First-principles data

Within r²SCAN, SrZn2GaAl (Imm2) is found to have a shortest Zn–Ga distance of 2.56 angstrom, a distance between nearest zinc atoms of 2.59 angstrom, a shortest Zn–Al distance of 2.60 angstrom and a shortest Sr–Ga distance of 3.28 angstrom.
AsIO$_5$ (Cc) was studied in HSE, where its calculated smallest direct band-gap energy E$_g$,dir equals 3.95 eV, its calculated band gap with SOC equals 3.85 eV and its calculated lowest direct bandgap including spin-orbit interaction equals 3.89 eV.